{"compound": "CH3O on the mixed nickel/silicon-terminated NiSi (111) surface", "method": "rev-vdW-DF2", "nearest surface Si distance from adsorbate O [Å]": 1.65, "intra-adsorbate C–H bond length [Å]": 1.10, "intra-adsorbate C–O bond length [Å]": 1.43}
{"compound": "adsorbed OH on tetragonal MoSi2(112) (Si termination, 14.5 O/nm² preadsorbed)", "system": "A = 1.24 nm²", "method": "rev-vdW-DF2", "remark": "the surface itself rearranges; the layer rearranges into a lower form than its reference; the layer has a lower arrangement that the search missed; may include a further rebuilding of the surface", "nearest surface Si distance from adsorbate O [Å]": 1.65, "intra-adsorbate O–H bond length [Å]": 0.97}
{"compound": "SiClOC(CH3)(CHC(CH3)(O)) adsorbed on Si-terminated CoSi2(111)", "method": "rev-vdW-DF2", "nearest surface Si distance from adsorbate O [Å]": 1.73, "nearest surface Co distance from adsorbate C [Å]": 2.29, "nearest surface Si distance from adsorbate C [Å]": 1.95, "nearest surface Co distance from adsorbate Si [Å]": 2.19, "nearest-neighbor distance from adsorbate Si to surface Si [Å]": 2.46, "maximum C–C bond distance in the adsorbate [Å]": 1.52}